{"formula": "Mg4Ag4Ga4Se11I", "sg": "Cm", "xc": "r2SCAN+SOC", "calculated widest gap near the Fermi level [eV]": 0.595, "calculated gap between filled and empty levels [eV]": 0.000}